Computed values

Calculations on the gas-phase dissociation BH2(AsH3)⁺ → BH2⁺ + AsH3 with ωB97M-V//ωB97X-D3(BJ) (remark: not checked against measurements) yield a dissociation energy D_0 of 2.75 eV.
With ωB97M-V//ωB97X-D3(BJ), we obtain for the gas-phase dissociation InH2(tBu)⁺ → InH2 + tBu⁺ (remark: not checked against measurements) a dissociation energy D_0 of 1.29 eV.